Calculated properties

Within rev-vdW-DF2, the Al(N(CH3)2)Br2 adsorbate on the Al-terminated ZrAl3(110) surface (D0₂₃ structure) is found to have a shortest Al_ads–Al_surf distance of 2.84 Å, a shortest adsorbate-to-substrate Al–Zr bond distance of 2.87 Å, a shortest adsorbate-to-substrate Br–Al bond distance of 2.53 Å, a shortest adsorbate-to-substrate N–Al bond distance of 2.02 Å, a longest aluminum-bromine bond length in the adsorbate of 2.60 Å and an Al–N bond length in the adsorbate of 1.99 Å.

an adlayer of MoCp on Si-terminated Mo5Si3(110) (surface cell area 1.68 nm²) was studied in RPBE//rev-vdW-DF2 (remark: not checked against measurements; a forced packing, past saturation), where its integral formation energy per adsorbate at 6.0 nm⁻², Mo(s)/CH4(g)/H2(g) references equals 8.27 eV.

Within r2SCAN+rVV10 on rev-vdW-DF2 geometries, an ordered monolayer of the sulfonic acid C12H26O3S (R-SO3H → RSO3* + H*, R = dodecyl, H* on a surface anion) on pristine (100) face of MgO (3.25 molecules/nm², 2 per cell) (remark: this kind of calculation missed its lab check; such changes were mostly too negative) is found to have a ΔWF upon coating (vacuum-level offset, band bending not included) of 1.43 eV.

Within r2SCAN, an O atom (bonded to 1 In and 3 Zn; 3.00 Å from the defect) at an O vacancy holding one H (charge -1; as H on metal; the missing O was bonded to 2 In and 2 Zn; nearest metals In at 2.0 Å, Zn at 2.0 Å, In at 2.1 Å, Zn at 2.3 Å and Ga at 3.4 Å) in amorphous phase of In-Ga-Zn-O with 2:1:2 cation stoichiometry (remark: such values missed their lab check; a learned potential made the glass; it may ionize in a larger cell; metals trap two of the electrons, and in HSE06 such forms are almost never as stable as charge +1) is found to have a ¹⁷O NMR quadrupolar coupling parameter C_Q of 1.31 MHz and a quadrupolar asymmetry of 0.79.

Within HSE06-D3(BJ)//r2SCAN+rVV10 with a ωB97M-V cluster correction, the reaction Si-H* + SiMe3(NHSiMe3) → Si-NHSiMe3* + SiHMe3 (ligand's swap with surface hydrogen) on dimerized silicon (100)-(2×1) with one Si–H bond per dimer atom (1.18 nm² supercell) (remark: not checked against measurements) is found to have a reactant Ead (negative for exothermic adsorption) of -0.61 eV, a net energy change from isolated reactants to isolated products of -0.10 eV, a reaction energy from isolated reactants to adsorbed products (before desorption) of -0.55 eV and an energy of desorption of the volatile reaction product of 0.46 eV.

a shorted capacitor of polar (Pca21) ZrO2 (001) between Ti-ended TiN(111) electrodes (8 cation planes thick, rock-salt TiN strained to fit the film, abrupt single-domain model, polarization counted from cubic fluorite, with 1/2 O removed and 1/2 F added for each outermost cation at its top interface, polarized toward the top interface) was studied in RPBE on r2SCAN+rVV10 geometries (remark: the same calculation in HSE06 missed its lab check), where its electron Schottky barrier height with polarization pointing away from the interface equals 0.76 eV, its Schottky barrier for electrons ΦBn (P toward the contact) equals 0.62 eV, its p-type SBH (polarization away from the interface) equals 3.22 eV and its hole barrier Φh at the interface with positive bound polarization charge equals 3.36 eV.

Within HSE06 ΔSCF on r2SCAN+rVV10 geometries, a Cl atom (bonded to Si; one of 2 alike) of intact adsorbed SiH2Cl2 on β-Si3N4(10-10) (4.5 NH2/nm², 4.5 NH/nm²) (coverage 0.76 × 10¹⁴ cm⁻²) (remark: not checked against measurements) is found to have an EB(Cl 2p3/2) − EB(Cl 2p3/2, Cl bonded to Si in SiH2Cl2 gas) of -4.29 eV.

Cleavage through a sheet of interstitial B in the (0001) plane of Co [P63/mmc] (4.78 B per nm² or 1 per 4 primitive cells of the plane, neutral cell, cut between atomic planes 1.98 Å apart) was studied in PBEsol, where its cleavage stress σ at an opening of 0.25 Å (unrelaxed) equals 28.1 GPa, its cleavage stress σ at an opening of 0.45 Å (unrelaxed) equals 36.7 GPa, its cleavage stress σ at an opening of 0.58 Å (unrelaxed) equals 37.9 GPa, its cleavage stress σ at an opening of 0.65 Å (unrelaxed) equals 37.7 GPa, its cleavage stress σ at an opening of 0.9 Å (unrelaxed) equals 33.3 GPa and its cleavage stress σ at an opening of 1.4 Å (unrelaxed) equals 19.8 GPa.

Within TASK, YCoSi2 [Cmcm] (remark: not checked against measurements) is found to have a total Fermi surface area, summed over both spins of 24.0 Å⁻², a ⟨vF⟩ of 6.12 ×10⁵ m/s and an electronic density of states at the Fermi energy, N(EF) of 0.403 states/(eV atom).

Within LAK on r2SCAN geometries, an In atom (bonded to 5 O; 3.48 Å from the defect) at an O vacancy holding one H (charge +1; as H on metal; the missing O was bonded to 1 In and 2 Ga; nearest metals Ga at 1.9 Å, Ga at 2.2 Å, In at 2.8 Å, In at 3.4 Å and In at 3.5 Å) in amorphous phase of In-Ga-Zn-O with 3:1:1 cation stoichiometry (remark: such values missed their lab check, which had only other elements; a learned potential made the glass) is found to have a ¹¹⁵In NMR quadrupolar coupling parameter C_Q of 166 MHz.

Within r2SCAN, a strontium dopant on an aluminum site (Sr_Al) in ordered Ga0.75Al0.25P [P-43m] (ordered alloy) is found to have a nearest-neighbour Sr–P distance, charge state 0 of 2.74 Å, a Sr dopant offset from the lattice site at q = 0 of 0.66 Å, a nearest-neighbour Sr–P distance, charge state -1 of 2.75 Å and a Sr dopant offset from the lattice site at q = -1 of 0.10 Å.

Within r2SCAN ΔSCF on r2SCAN+rVV10 geometries, a Ru atom (in C5H5Ru; bonded to 5 C, and to 4 Ta of the surface) of the adsorbed product of the step RuCp2 → Ru(C5H5)* + C5H5* on clean (110) surface of tantalum (coverage 0.81 × 10¹⁴ cm⁻²) (remark: its lab check passed, but had no case like this; its calibration, in a metal, may not carry over; the product may have lower forms; less sure for a transition metal in a compound) is found to have a Ru 3d5/2 core-level binding energy relative to EF (calibrated against one experimental peak) of 279.52 eV.

A surface O atom (bonded to 3 Zn; 2.7 Å below the adsorbate-free surface's top heavy atom) beside intact adsorbed SiMe2(NMe2)2 on fluorinated wurtzite ZnO(10-10), with 11.9 F per nm² (coverage 0.75 per nm²) was studied in r2SCAN+rVV10 (remark: the surface is metastable, as it has a lower form; a bond of the surface opens), where its smallest bonded O–Zn distance equals 1.87 Å and its maximum O–Zn bond length equals 1.91 Å.

Within r2SCAN, F impurity at the Sigma 11 (332) symmetric tilt boundary about [1-10] in fcc Cu (1 solute atom per 1.20 nm²) (remark: not checked against measurements) is found to have an E_seg^FS (substitutional site in bulk Cu → as-cleaved surface site, negative = bound) of -1.73 eV.

the GeH2(OH)-SeGeH3 + Br2 reaction in water (Ge–Se bond oxidation, cluster model of GeSe) (microsolvated by 3 additional H2O, c(etchant) = 1 mol/L, oxidation in multiple steps) was studied in r2SCAN-D4/SMD//B3LYP-D4 (remark: this method missed its lab check; no saddle was found, so a constrained structure stands in for it), where its Gibbs energy of the second transition state relative to the separated reactants (Ge-O forms, Ge-Se breaks and Br-Br breaks, 25 °C) equals -25.0 kJ/mol.

A Zn atom (bonded to 4 O; 2.46 Å from the defect) at interstitial H (charge -1; as a hydroxyl; nearest metals Zn at 2.5 Å, Zn at 2.6 Å, In at 2.7 Å, In at 2.8 Å and In at 2.9 Å) in amorphous In-Zn mixed oxide with a molar In-to-Zn ratio of 2:1 was studied in HSE06 on r2SCAN geometries (remark: such values missed their lab check; a learned potential made the glass; metals trap two of the electrons, and in HSE06 such forms are almost never as stable as charge +1; includes a lasting rearrangement of the glass), where its ⁶⁷Zn NQCC (C_Q) equals 19.1 MHz.

the third transition state of the Sn-O cleavage reaction in the aqueous etching of SnO2 by H3PO4 (modeled with the Sn(OH)3-OSn(OH)3 cluster) (1 further explicit water, etchant at 1 mol/L, a path on which the metal first binds the new group; at this point: Sn-O breaks) was studied in ωB97M-V/SMD//B3LYP-D4, where its Sn(central)–O(leaving) Wiberg index equals 0.04, its intrinsic atomic orbital (IAO) charge on the Sn center equals 2.04 e and its IAO atomic charge on the departing O atom equals -0.89 e.

a parallel bilayer of GaSe-type AlSe on ZrS2 sliding from AbC AbbA to AbC BccB stacking (sites lettered from the bottom, anions in capitals, strained to a common lattice) was studied in rev-vdW-DF2 (remark: not checked against measurements; sensitive to the choice of valence shells), where its interlayer binding energy (in AbC AbbA stacking) equals 18.14 meV/Å², its energy barrier to sliding out of AbC AbbA stacking equals 22.73 meV per unit cell, its ΔE/A for sliding out of AbC AbbA stacking equals 1.910 meV/Å^2, its sliding barrier out of AbC BccB stacking equals 6.06 meV per unit cell and its peak interlayer shear stress (out of AbC AbbA stacking) equals 387 MPa.

An O atom (neighbours Zn at 1.92 Å (which has 4 O), Zn at 1.94 Å (4 O), Zn at 1.98 Å (4 O); 2.41 Å from the defect) at interstitial H (charge -1; as H on metal; nearest metals Zn at 1.7 Å, Zn at 1.7 Å, Zn at 2.2 Å, Zn at 2.8 Å and Zn at 3.4 Å) in amorphous Ga-Zn mixed oxide with a molar Ga-to-Zn ratio of 1:5 was studied in LAK on r2SCAN geometries (remark: such values missed their lab check; a learned potential made the glass; usually not the lowest form at this charge), where its ¹⁷O NMR quadrupolar coupling parameter C_Q equals -2.88 MHz and its quadrupolar asymmetry equals 0.25.

The reaction N2H4 → NHNH2* + H* (dissociative adsorption) on W(110) with a 0.5 ML p(2×1) O overlayer in threefold hollow sites (1.13 nm² surface cell) was studied in r2SCAN+rVV10 (remark: not checked against measurements), where its pre-reaction adsorption energy, negative when bound equals -1.68 eV, its product energy referenced to the separated reactants equals -1.43 eV and its reaction energy at the most stable site found, from separated reactants to product equals -2.90 eV.

A C atom (in C5H7O2; bonded to O and 2 C; one of 2 alike) of reacted acetylacetone (enol) (split into C5H7O2 (on In) and H (on O)) on fluorinated bixbyite In2O3(111), with 3.4 bridging F per nm² (coverage 0.56 per nm²) was studied in r2SCAN ΔSCF on r2SCAN+rVV10 geometries (remark: its lab check passed, but had no case like this; other products may be lower), where its C 1s BE (vs. E_vac of the adsorbate-free surface, one-point calibration to experiment) equals 292.31 eV.

Within rev-vdW-DF2, the reaction RuCl2(CO)3* + Al* → RuCl(CO)3* + AlCl* on Al-terminated RuAl(100) precovered with 14.9 Al per nm² (1.61 nm² cell) (remark: this method missed its lab check on clean surfaces' barriers; the surface itself rearranges; the layer is metastable; no saddle was found on the path; the clean surface's cell may differ in width) is found to have a gas-referenced peak energy of the proposed pathway relative to that on the bare surface of -0.18 eV.

gaseous NbPhCl4 (name: tetrachloro(phenyl)niobium) was studied in binary-encounter-Bethe (BEB) theory on Hartree-Fock orbitals with an ωB97M-V threshold (remark: not checked against measurements), where its total electron impact ionisation cross-section at 10 eV equals 0.165 Å², its total electron impact ionisation cross-section at 12 eV equals 0.841 Å², its total electron impact ionisation cross-section at 15 eV equals 3.29 Å², its total electron impact ionisation cross-section at 20 eV equals 9.59 Å², its total electron impact ionisation cross-section at 30 eV equals 18.4 Å² and its total electron impact ionisation cross-section at 50 eV equals 25.8 Å².

Within B3LYP-D4/C-PCM with no outer waters, aqueous [Hg(C2H8N2)(OH)(H2O)]⁺ (distorted seesaw, singlet, ligand bound by 2 amine N; ligand, in any protonation state: ethylenediamine) is found to have a length of the O–H bond to the most positive H atom of 0.970 Å, a zero-point vibrational energy (ZPVE) of 393.4 kJ/mol and a mercury coordination number (CN) of 4.

A selenium dopant on an oxygen site (Se_O) in β-Ga2O3 [C2/m] (3-coordinated O site (2 octahedral Ga neighbours), q = +2, off-center Se, phonon–free-carrier scattering excluded, N_defect = 1×10²⁰ cm⁻³, averaged over directions) was studied in r2SCAN + T-matrix and Boltzmann transport (remark: this method missed its lab check on dopants that give free carriers), where its κ_lat at room temperature with the defects modeled as pure mass disorder equals 17.4 W/mK.

A Zn atom (bonded to 4 O; 3.47 Å from the defect) at interstitial H (charge -1; as H on metal; nearest metals In at 1.9 Å, Ga at 1.9 Å, Zn at 2.0 Å, Ga at 3.1 Å and Ga at 3.3 Å) in amorphous phase of In-Ga-Zn-O with 1:3:2 cation stoichiometry was studied in r2SCAN (remark: such values missed their lab check; a learned potential made the glass; usually not the lowest form at this charge), where its ⁶⁷Zn NQCC (C_Q) equals -17.6 MHz and its quadrupolar asymmetry equals 0.77.

Within r2SCAN, Ge at the coincidence interface of Cu(111) with Ta-terminated trigonal Ta2N(0001) (one solute atom per 0.72 nm², matched at 13:9 surface cells, rotated by 13.9°, Ta2N strained by -1.2% and -1.2%) (remark: not checked against measurements; an idealized interface, with no sites tried inside the Ta2N; the conductor would break within itself first) is found to have a surface segregation energy, substitutional solute in bulk Cu to the Ta2N fracture surface, negative if bound of -0.98 eV.

the reaction Ti(N(CH3)2)3(Cp)* → Ti(CH3NCH2)(N(CH3)2)2(Cp)* + H* on Si-terminated C54-TiSi2(111) precovered with 4.4 I per nm² (surface cell area 1.82 nm²) was studied in rev-vdW-DF2, where its d(C–H) at the transition state for the bond being cleaved equals 1.59 Å, its abs(ν_imag) at the TS, rigid slab equals 512 cm-1, its q_Bader(ads) at the TS equals 0.10 e and its ZPE(TS) − ZPE(reactant state) equals -0.09 eV.

The reaction Al(Me2amd)2* + F* → Al vacancy + AlF(Me2amd)2(g) (Me2amd = N,N'-dimethylacetamidinate) at a top Al atom (originally bonded to 6 F) on α-AlF3(01-12) at its sixfold-coordinated site (1.92 nm² surface cell) was studied in ωB97M-V//r2SCAN+rVV10 (remark: not checked against measurements; a state may be metastable), where its etch product desorption energy equals 5.16 eV.

Within r2SCAN+rVV10, the band of the antisymmetric Ru-C stretch of CH bonded to two C and Ru (mixed with the skeletal bend at CH bonded to two C and Ru; 2 modes per cell) at the reacting site after the step RuCp2 → Ru(C5H5)* + C5H5* on clean (111) surface of iridium (cell area 1.0 nm²) (remark: such values missed their lab check in r2SCAN+rVV10; the product may have lower forms) is found to have a lowest harmonic frequency in the band of 320 cm-1 and a harmonic frequency ω of the band's highest-frequency mode of 342 cm-1.

the oxygen vacancy with an added fluorine atom near the interface of orthorhombic Hf0.5Zr0.5O2(100) deposited on amorphous Al2O3 (0.7 angstroms inside the Al2O3 (amorphous) from interface 1) was studied in HSE06 (remark: one site in one model; a lower structure may be missing; not checked against measurements), where its energy of the passivation reaction with F2 molecules (negative if exothermic), Fermi energy at mid-gap of o-phase Hf0.5Zr0.5O2 equals -4.39 eV and its passivation reaction energy (negative if exothermic) from HF, releasing 1/2 H2 (Fermi level at mid-gap of orthorhombic Hf0.5Zr0.5O2) equals -1.49 eV.

Within HSE06, the complex formed by a beryllium dopant on a boron site and a nitrogen-on-boron antisite (Be_B–N_B) in h-BN (at the measured lattice, charge 0, spin 1/2, about Cs symmetry, nucleus: Be with 3 N at 1.53 to 1.59 Å, part of the defect, 2.55 Å from the atom with the most spin) is found to have a p-projected spin magnetization within the atom's PAW sphere of 0.001 electrons.